Q: What does HSE06 on r²SCAN geometries give for an O atom (bonded to 2 Ga and 1 Zn; 3.70 Å from the defect) at interstitial H (charge -1; as a hydroxyl; nearest metals Ga at 2.2 Å, In at 2.5 Å, Zn at 2.6 Å, Ga at 2.7 Å and Ga at 2.8 Å) in amorphous InGaZnO4 (cooled at 3 K/ps) (remark: such values missed their lab check; a learned potential made the glass; it may ionize in a larger cell; metals trap two of the electrons, and in HSE06 such forms are almost never as stable as charge +1; includes a lasting rearrangement of the glass)?
A: The ¹⁷O QCC (C_Q) is 4.79 MHz.

Task: estimate the LAK on r²SCAN geometries result for an O atom (bonded to 3 In; 3.24 Å from the defect) at an O vacancy (charge +2; the missing O was bonded to 3 In and 1 Zn; nearest metals In at 2.3 Å, In at 2.7 Å, Zn at 2.7 Å, In at 2.8 Å and In at 3.4 Å) in amorphous In-Ga-Zn-O (In:Ga:Zn = 5:1:3) (remark: such values missed their lab check; a learned potential made the glass; includes a lasting rearrangement of the glass).
Answer: ¹⁷O QCC (C_Q) 4.01 MHz

Q: What does LAK on r²SCAN geometries give for an O atom (bonded to 3 Ga; 3.87 Å from the defect) at interstitial H (charge -1; as H on metal; nearest metals Ga at 1.6 Å, Ga at 2.8 Å, Ga at 2.9 Å, Ga at 3.0 Å and Ga at 3.2 Å) in am-Ga2O3 (remark: such values missed their lab check; a learned potential made the glass; usually not the lowest form at this charge)?
A: The ¹⁷O QCC (C_Q) is 4.98 MHz.

Task: estimate the HSE06 on r²SCAN geometries result for an O atom (bonded to 1 In and 3 Ga; 2.67 Å from the defect) at an O vacancy holding one H (charge -1; as H on metal; the missing O was bonded to 1 In and 2 Ga; nearest metals Ga at 1.9 Å, In at 2.0 Å, Ga at 2.4 Å, Ga at 3.4 Å and Ga at 3.6 Å) in amorphous In-Ga oxide (In:Ga = 1:5) (remark: such values missed their lab check; a learned potential made the glass; metals trap two of the electrons, and in HSE06 such forms are almost never as stable as charge +1; the sign means little, as η is near 1).
Answer: ¹⁷O QCC (C_Q) 3.12 MHz

Q: What does r2SCAN meta-GGA give for an O atom (bonded to 2 In and 2 Zn; 2.74 Å from the defect) at interstitial H (charge +1; as a hydroxyl; nearest metals In at 2.3 Å, Zn at 2.5 Å, In at 2.6 Å, In at 2.6 Å and In at 2.9 Å) in amorphous InZnO_x (In/Zn = 1/1) (remark: such values missed their lab check; a learned potential made the glass)?
A: The ¹⁷O QCC (C_Q) is -1.00 MHz and the quadrupolar asymmetry parameter ηQ is 0.67.

Q: What does r2SCAN meta-GGA give for an O atom (bonded to 2 In and 1 Ga; to 1 In and 2 Ga without the defect; 3.01 Å from the defect) at an O vacancy holding one H (charge -1; as H on metal; the missing O was bonded to 3 Ga and 1 Zn; nearest metals Ga at 2.0 Å, Ga at 2.2 Å, Ga at 2.4 Å, Zn at 2.4 Å and Ga at 3.0 Å) in amorphous In-Ga-Zn-O (In:Ga:Zn = 1:3:2) (remark: such values missed their lab check; a learned potential made the glass; it may ionize in a larger cell; metals trap two of the electrons, and in HSE06 such forms are almost never as stable as charge +1; includes a lasting rearrangement of the glass)?
A: The ¹⁷O QCC (C_Q) is -3.06 MHz and the quadrupolar asymmetry parameter ηQ is 0.80.

Task: estimate the LAK on r²SCAN geometries result for an O atom (bonded to 1 In, 1 Ga and 1 Zn; 3.53 Å from the defect) at an O vacancy (charge 0; the missing O was bonded to 2 In and 2 Zn; nearest metals Zn at 1.7 Å, In at 1.8 Å, In at 2.5 Å, Zn at 2.6 Å and Zn at 3.5 Å) in amorphous In-Ga-Zn-O (In:Ga:Zn = 1:1:2) (remark: such values missed their lab check; a learned potential made the glass).
Answer: ¹⁷O QCC (C_Q) 4.72 MHz